Computed values

When the reaction Ir(CH2CHCH2)2* + O* → Ir(CH2CHCH2)(CH2CCH2)* + OH* on Ir(111) is calculated with rev-vdW-DF2 (remark: this method missed its lab check; the barrier may be far too high, as the path may not begin at the reactant's lowest pose), the Ea relative to separately adsorbed reactants is 1.45 eV. We ran RPBE//rev-vdW-DF2 on the reaction cyclo[C(CH2)CCCCHCH]* + O* → cyclo[C(CH)CCCCHCH]* + OH* on Ru(10-15) and found that its Ea relative to separately adsorbed reactants is 1.61 eV. When the reaction MoHO2F* + H* → MoO2F* + H2* on Mo(110) is calculated with r2SCAN+rVV10//rev-vdW-DF2 (remark: the same calculation in rev-vdW-DF2 missed its lab check; only an estimate, as no saddle converged), the Ea relative to separately adsorbed reactants is 1.70 eV. We ran optB88-vdW//rev-vdW-DF2 on the reaction Rh(EtCp)(cod)* + O* → Rh(cyclo[CH2CH2CHCHCH2CHCHCH])(EtCp)* + OH* on Rh(211) (cod: 1,5-cyclooctadiene) (remark: the same calculation in rev-vdW-DF2 missed its lab check) and found that its Ea relative to separately adsorbed reactants is 1.43 eV.